Simulation summary

| Crystal | Theory | net magnetic moment μ [Bohr magnetons per atom] |
|---|---|---|
| α-As4S4 | r2SCAN+rVV10 | 0.00 |